LAK on r2SCAN geometries predicts that a Zn atom (bonded to 4 O at 1.87 to 2.14 Å) in amorphous InGaZnO4 (cooled at 3 K/ps) (defect-free, quenched sample 4) (remark: such values missed their lab check; a learned potential made the glass) has a ⁶⁷Zn NQCC (C_Q) of -25.1 MHz.